A neutral Cu interstitial in Mg4NiCu2 (R-3m) (28-atom cell, from the pure elements) was studied in AM05 (remark: doubtful: it includes the strain energy of another functional's geometry), where its E$_{form}$ equals -0.31 eV.
A neutral interstitial Kr atom (Kr$_{\mathrm{i}}$) in K$_{2}$BaThS$_{4}$ (No. 10) (32-atom supercell, referenced to the pure elements) was studied in HSE06 (remark: doubtful: it includes the strain energy of another functional's geometry), where its E$_{form}$ equals 2.03 eV.
A neutral Sn antisite on the Si site (SnSi) (site 5 of 6) in SnGe$_{9}$Si$_{6}$ (No. 160) (48-atom supercell, referenced to the pure elements) was studied in MACE-MPA-0 (machine-learned potential), where its E$_{form}$ equals 0.28 eV.
Within r2SCAN, a neutral Si vacancy defect (VSi) in SrRh$_{2}$SiGe (No. 107) (25-atom supercell, referenced to the pure elements) is found to have an E$_{form}$ of 3.17 eV.
A neutral Li vacancy defect (VLi) in NaLiSiH$_{6}$ (No. 149) (72-atom supercell, referenced to the pure elements) was studied in MS2 (remark: doubtful: it includes the strain energy of another functional's geometry), where its E$_{form}$ equals 3.83 eV.
A neutral Ga vacancy defect (VGa) (site 2 of 3) in Ga$_{3}$Al$_{3}$N$_{5}$P (No. 6) (24-atom supercell, referenced to the pure elements) was studied in vdW-DF-cx (remark: doubtful: it includes the strain energy of another functional's geometry), where its E$_{form}$ equals 1.84 eV.
Within WC, a neutral Li vacancy defect (VLi) (3-fold site) in lithium sulphide (Li$_{2}$S) (No. 62) (Li-rich limit, 48-atom supercell) (remark: doubtful: it includes the strain energy of another functional's geometry) is found to have an E$_{form}$ of 3.23 eV.
Within PBEsol, the neutral In self-interstitial (In$_{\mathrm{i}}$) in Co$_{3}$In$_{2}$O$_{8}$ (No. 12) (26-atom supercell, referenced to the pure elements) (remark: doubtful: a label or description may not fit the structure that was computed) is found to have an E$_{form}$ of 1.70 eV.
Within r2SCAN+D3(BJ), a neutral Au antisite on the As site (AuAs) in AuAsO$_{3}$ (No. 12) (30-atom supercell, referenced to the pure elements) is found to have an E$_{form}$ of 5.00 eV.
A neutral S-on-Te antisite (site 2 of 3) in In8Te3Se4S (P3m1) (48-atom cell, from the pure elements) was studied in rVV10, where its E$_{form}$ equals -0.74 eV.
Within r2SCAN, a neutral Ge vacancy defect (VGe) (next to 3 Ge and 1 Si) in Ge$_{3}$Si$_{2}$C (No. 156) (24-atom supercell, referenced to the pure elements) is found to have an E$_{form}$ of 1.73 eV.
Within PBEsol, a neutral Sr vacancy in SrCa3Zn2 (P4mm) (24-atom cell, from the pure elements) is found to have an E$_{form}$ of 1.52 eV.
A neutral S interstitial in TaSn4S7Se3 (P3m1) (45-atom cell, from the pure elements) was studied in rev-vdW-DF2 (remark: doubtful: it includes the strain energy of another functional's geometry), where its E$_{form}$ equals 1.48 eV.
A neutral Sr vacancy (site 1 of 4) in Sr4Zr4O11 (P1) (38-atom cell, from the pure elements) was studied in MACE-MPA-0+D3(BJ) (machine-learned potential), where its E$_{form}$ equals 2.08 eV.
A neutral Ge antisite on the Co site (GeCo) in CoNiZnGe (No. 216) (32-atom supercell, referenced to the pure elements) was studied in PET-OMat-S (machine-learned potential), where its E$_{form}$ equals 1.83 eV.
Within HSE06, a neutral interstitial O atom (O$_{\mathrm{i}}$) in YCuF$_{6}$ (No. 148) (32-atom supercell, referenced to the pure elements) (remark: doubtful: it includes the strain energy of another functional's geometry) is found to have an E$_{form}$ of 2.61 eV.